## Ti3AlCrN5 (Cm)
PET-OMat-S (machine-learned potential) results
formation energy: -1.4 eV/atom

## monoclinic SiGeCO6 (P2, monoclinic)
LDA results
formation energy: -1.9 eV/atom

## orthorhombic ZnNa2S2 (Ibam, orthorhombic)
SCAN results
remark: doubtful: it includes the strain energy of another functional's geometry
formation energy: -1.2 eV/atom

## monoclinic PtCoGeSi (P2_1, monoclinic)
PBEsol results
formation energy: -0.4 eV/atom

## orthorhombic ZrHfSi2SeS (Imm2, orthorhombic)
r²SCAN results
formation energy: -1.2 eV/atom

## cubic Sn2Ag2Au3Cu (Pn-3m, cubic)
PET-OMat-S (machine-learned potential) results
formation energy: 0.0 eV/atom

## rhombohedral Al2CTe (R3m, rhombohedral)
PBEsol results
formation energy: 0.1 eV/atom

## monoclinic InAg (C2/m, monoclinic)
optB88-vdW results
remark: doubtful: it includes the strain energy of another functional's geometry
formation energy: 0.0 eV/atom